DFT results

crystal & space group & theory & result \\
\hline
ScZn$_2$Al & Cmcm & r2SCAN & avg. Bader charge (Sc) 1.40 e; avg. Bader charge (Zn) -0.76 e; avg. Bader charge (Al) 0.11 e \\
C$_{10}$H$_7$FN$_2$O$_2$ & P2$_1$ & r²SCAN + SOC & r2SCAN-calculated gap including spin-orbit effects 2.53 eV \\
Ag2CuRhCl6 & P1 & r²SCAN+rVV10 & Cl 3p orbital occupancy per atom 5.4; band center ε_3p − E$_{VBM}$ of occupied Cl states -3.69 eV \\
TaCo$_4$Zn$_3$ & I4/mmm & r2SCAN & (ρλ)_max (worst transport axis) 39.7 ×10⁻¹⁶ Ω m² \\
Y$_2$CuSn$_2$ & C2/m & r2SCAN & (ρλ)_max (worst transport axis) 36.6 ×10⁻¹⁶ Ω m²; degree of spin polarization of the current 17 % \\
Sr2Rh3PdGa4 & P-4m2 & r2SCAN & bulk elastic modulus 103 GPa \\
PbGa$_2$O$_4$ & Ama2 & r2SCAN & principal component of the electric field gradient at the lead site -32.8 ×10²¹ V/m²; EFG asymmetry parameter η at the Pb site 0.04; principal component of the electric field gradient at the gallium site 3.02 ×10²¹ V/m²; EFG asymmetry parameter η at the Ga site 0.64; magnitude of the Ga quadrupole coupling constant 12.5 MHz; position of the highest-frequency peak in the gallium NQR spectrum 6.65 MHz \\
Ag$_4$ZnAl$_3$ & I4/mmm & r2SCAN & heat of formation 0.01 eV atom⁻¹ \\
Cr$_2$VSe$_4$ & C2/m & r2SCAN & average atomic basin volume of chromium from Bader analysis 10.5 Å3; average atomic basin volume of vanadium from Bader analysis 11.5 Å3; average atomic basin volume of selenium from Bader analysis 26.2 Å3 \\
Ta$_2$RuPtSn$_2$ & I$\bar{4}$2d & HSE06 & calculated E$_g$ 1.46 eV \\
Nb2AuSn & P4/mmm & r2SCAN & avg. Bader charge (Nb) 0.74 e; avg. Bader charge (Au) -1.34 e; avg. Bader charge (Sn) -0.13 e \\
C$_6$H$_7$N$_5$O$_4$S & P$\bar{1}$ & r²SCAN+rVV10 shifted to the HSE06 gap & refractive index at 589 nm nearly normal to the bc plane 1.51; n(589 nm) at 44° from the b axis 1.81; index of refraction at 589 nm for light polarized 31° from the c-axis 1.94 \\